Relaxed structures from a DFT study of Ba on Al's site in GaAlAs2 (P-4m2)

They can include metastable forms and reference structures, such as a clean host or a free molecule. Learned potentials proposed many of the starting structures, and made any amorphous part.

A periodic cell (Al11As24BaGa12, net moment 1 μB), relaxed in HSE06 with forces of up to 0.23 eV/Å left:
48
Lattice="-4.0142 -8.0284 -5.6691 4.0142 -8.0284 5.6691 -8.0284 4.0142 5.6691" pbc="T T T"
Al -5.995 -6.046 -2.972
Ba -1.968 -5.983 -2.019
As -2.02 -12.127 -1.492
As -6.016 -8.022 -1.481
As -6.012 -4.065 -1.507
As -2.006 -8.733 -1.023
As -1.999 -3.241 -0.955
Ga -8.007 -4.005 -0.066
Ga -4.113 -8.149 0.067
Ga -4.129 -3.914 0.067
As -7.991 -6.039 1.33
As -0.016 -6.033 1.312
As -8.03 -2.029 1.318
As 0.024 -14.082 1.366
As 0.027 -10.165 1.439
As -3.985 -6.032 1.353
As -4.076 -10.135 1.473
As -4.033 -1.933 1.479
As 0.052 -1.912 1.478
Al -6.087 -10.095 2.845
Al -2.005 -10.059 2.805
Al -9.964 -6.131 2.755
Al -6.016 -6.063 2.774
Al -1.982 -6.032 2.776
Al -6.089 -1.999 2.76
Al -1.982 -2.013 2.822
As -6.048 -12.095 4.229
As -6.031 -8.054 4.192
As -1.993 -8.03 4.165
As 1.995 -7.986 4.173
As -6.032 -4.037 4.165
As -2.002 -4.033 4.188
As -6.056 -0.004 4.195
Ga -8.048 -8.123 5.616
Ga -3.995 -8.093 5.591
Ga -0.005 -8.024 5.616
Ga 3.984 -7.997 5.63
Ga -0.002 -4.051 5.627
Ga -4.02 -4.036 5.594
Ga -4.018 -0.022 5.594
Ga -7.936 -4.156 5.725
Ga -7.929 0.123 5.756
As -4.004 -6.058 6.989
As -4.02 -2.031 7.012
As -0.034 -6.042 7.058
Al -5.981 -5.948 8.401
Al -6.03 -2.025 8.408
Al -2.042 -6.028 8.453

A periodic cell (Al11As24BaGa12, charge +1), relaxed in DD-RSH-CAM:
48
Lattice="-4.0142 -8.0284 -5.6691 4.0142 -8.0284 5.6691 -8.0284 4.0142 5.6691" pbc="T T T"
Al -5.986 -6.012 -2.955
Ba -1.965 -5.995 -1.775
As -6.02 -8.004 -1.495
As -6.031 -4.035 -1.489
As -2.008 -12.13 -1.427
As -2.021 -8.793 -1.093
As -2.007 -3.203 -1.065
Ga -8.025 -3.957 -0.038
Ga -4.136 -8.16 0.062
Ga -4.139 -3.864 0.056
As -7.962 -6.028 1.314
As -3.961 -6.015 1.322
As -0.042 -6.024 1.283
As -8.105 -1.999 1.387
As 0.084 -14.055 1.457
As -4.07 -10.125 1.491
As 0.006 -10.145 1.455
As -4.038 -1.911 1.498
As 0.04 -1.897 1.481
Al -9.946 -6.191 2.677
Al -6.095 -10.063 2.848
Al -2.014 -10.035 2.833
Al -5.995 -6.049 2.762
Al -1.987 -6.024 2.779
Al -6.116 -1.985 2.755
Al -1.986 -1.999 2.834
As -6.029 -4.023 4.143
As -6.042 -12.062 4.229
As -6.022 -8.029 4.19
As -2.004 -8.011 4.181
As 2.001 -7.964 4.242
As -1.997 -4.021 4.177
As -6.055 0.012 4.182
Ga -4.007 -8.085 5.615
Ga -0.033 -8.001 5.645
Ga -4.018 -4.006 5.577
Ga -0.027 -4.04 5.65
Ga -4.02 -0.009 5.582
Ga -8.014 -11.96 5.673
Ga -8.001 -8.123 5.655
Ga -7.931 -4.174 5.696
Ga -7.929 0.166 5.732
As -3.973 -6.019 6.975
As -4.025 -2.011 7.016
As -0.028 -6.021 7.084
Al -5.964 -5.864 8.323
Al -6.042 -2.015 8.385
Al -2.038 -6.001 8.469

A periodic cell (Al11As24BaGa12, net moment 1 μB), relaxed in DD-RSH-CAM with forces of up to 0.10 eV/Å left:
48
Lattice="-4.0142 -8.0284 -5.6691 4.0142 -8.0284 5.6691 -8.0284 4.0142 5.6691" pbc="T T T"
Al -6.002 -6.023 -2.966
Ba -1.952 -6.017 -1.964
As -2.018 -12.116 -1.489
As -6.018 -8 -1.485
As -6.013 -4.041 -1.509
As -2.014 -8.775 -0.968
As -1.997 -3.259 -0.98
Ga -8.007 -3.988 -0.066
Ga -4.132 -8.131 0.083
Ga -4.125 -3.898 0.062
As -7.99 -6.016 1.347
As -0.023 -6.016 1.319
As -8.026 -2.002 1.315
As 0.019 -14.061 1.375
As -3.987 -6.011 1.358
As -4.081 -10.12 1.492
As 0.035 -10.142 1.46
As -4.033 -1.922 1.49
As 0.05 -1.896 1.492
Al -2.005 -10.036 2.809
Al -9.965 -6.114 2.763
Al -6.012 -6.039 2.78
Al -1.987 -6.011 2.778
Al -6.09 -1.975 2.764
Al -1.984 -1.997 2.831
Al -6.094 -10.074 2.852
As -6.051 -12.074 4.23
As -6.034 -8.032 4.192
As -1.989 -8.008 4.162
As 1.993 -7.962 4.171
As -6.033 -4.012 4.161
As -2.004 -4.017 4.189
As -6.058 0.017 4.196
Ga -8.046 -8.093 5.623
Ga -3.994 -8.059 5.588
Ga -0.004 -8.015 5.619
Ga 3.978 -7.984 5.635
Ga -4.021 -4.011 5.596
Ga -0.003 -4.027 5.63
Ga -4.021 0.007 5.597
Ga -7.927 -4.136 5.735
Ga -7.933 0.14 5.76
As -3.996 -6.03 7
As -4.022 -2.004 7.017
As -0.033 -6.023 7.056
Al -5.969 -5.927 8.411
Al -6.034 -2.006 8.405
Al -2.034 -6.008 8.46

A periodic cell (Al11As24BaGa12, charge -1), relaxed in DD-RSH-CAM with forces of up to 0.18 eV/Å left:
48
Lattice="-4.0142 -8.0284 -5.6691 4.0142 -8.0284 5.6691 -8.0284 4.0142 5.6691" pbc="T T T"
Al -6.028 -6.01 -2.955
Ba -1.863 -6.59 -2.378
As -2.033 -12.185 -1.51
As -6.03 -7.973 -1.458
As -5.987 -4.026 -1.524
As -1.971 -3.814 -1.27
As -2.028 -9.062 -0.667
Ga -7.972 -3.956 -0.098
Ga -0.048 -12.049 -0.048
Ga -8.056 -7.962 -0.044
Ga -4.029 -3.913 -0.008
Ga 0.03 -3.893 0.046
Ga -4.121 -8.082 0.099
As -7.847 -1.914 1.19
As -0.071 -14.034 1.316
As 0.001 -5.994 1.334
As -4.017 -5.97 1.376
As -8.037 -5.947 1.392
As -3.972 -1.94 1.445
As -4.139 -10.1 1.517
As 0.088 -10.129 1.497
As 0.046 -1.915 1.482
Al -6.009 -1.936 2.747
Al -2.013 -10.034 2.759
Al -6.027 -5.994 2.788
Al -1.985 -5.981 2.75
Al -1.971 -1.97 2.842
Al -6.126 -10.065 2.886
Al -10.013 -6.127 2.856
As -1.972 -7.987 4.111
As 1.989 -8.051 4.168
As -6.056 -7.996 4.192
As -6.052 -3.967 4.167
As -2.008 -4 4.194
As -6.057 0.042 4.203
As -6.062 -12.066 4.256
Ga -3.974 -7.953 5.528
Ga -0.008 -8.017 5.61
Ga 3.948 -7.999 5.642
Ga -4.029 -3.976 5.605
Ga -0.001 -4.004 5.639
Ga -7.942 -4.111 5.766
As -4.018 -5.991 7.022
As -0.048 -6.016 7.047
As -4.034 -1.972 7.028
Al -6.039 -2.087 8.423
Al -5.953 -6.056 8.522
Al -2.039 -5.99 8.457

A periodic cell (Al11As24BaGa12, net moment 1 μB), relaxed in DD-RSH-CAM:
48
Lattice="-4.0142 -8.0284 -5.6691 4.0142 -8.0284 5.6691 -8.0284 4.0142 5.6691" pbc="T T T"
Al -5.996 -6.044 -2.974
Ba -1.97 -5.981 -1.972
As -2.019 -12.13 -1.499
As -6.016 -8.021 -1.491
As -6.013 -4.062 -1.514
As -2.008 -8.749 -1.012
As -1.997 -3.231 -0.949
Ga -8.009 -4.01 -0.072
Ga -4.121 -8.149 0.068
Ga -4.132 -3.918 0.064
As -7.988 -6.04 1.334
As -0.02 -6.035 1.313
As -8.033 -2.031 1.319
As 0.024 -14.082 1.367
As 0.029 -10.161 1.446
As -3.984 -6.034 1.355
As -4.078 -10.134 1.482
As -4.036 -1.937 1.486
As 0.053 -1.91 1.488
Al -6.09 -10.094 2.846
Al -2.005 -10.057 2.803
Al -9.96 -6.132 2.753
Al -6.013 -6.063 2.773
Al -1.983 -6.032 2.775
Al -6.093 -1.998 2.761
Al -1.983 -2.016 2.822
As -6.052 -12.097 4.223
As -6.031 -8.053 4.187
As -1.991 -8.03 4.16
As 1.992 -7.984 4.161
As -6.032 -4.036 4.156
As -1.999 -4.034 4.183
As -6.058 -0.003 4.19
Ga -8.049 -8.116 5.614
Ga -3.995 -8.089 5.588
Ga -0.003 -8.031 5.615
Ga 3.979 -8.003 5.627
Ga -4.018 -4.036 5.59
Ga 0 -4.046 5.626
Ga -4.018 -0.02 5.588
Ga -7.93 -4.154 5.723
Ga -7.924 0.124 5.762
As -4 -6.056 6.992
As -4.02 -2.03 7.012
As -0.031 -6.042 7.056
Al -5.976 -5.951 8.399
Al -6.032 -2.023 8.4
Al -2.038 -6.03 8.451
